DFT results

Task: estimate the PW91 result for InSc2N3 (P-3m1).
Answer: average electron effective mass 0.53 m_0